## intermetallic VGa2 [#180]
LDA results
density of states within about 0.2 eV of the Fermi level: 0.881 states/eV per atom

## cesium copper zirconium telluride Cs2Cu2ZrTe4 [#21]
r2SCAN results
formation energy: -0.9 eV/atom

## xenon [#225]
rVV10 results
electron effective mass: 0.35 m_e

## cesium hexafluoroiodate(V) [#148]
PBEsol results
onset of strong absorption (10 per μm): 4.059 eV
reflectance at 589 nm: 8.191 %
refractive index at 589 nm: 1.802
extinction coefficient at 589 nm: 0.000
refractive index at 193 nm: 1.847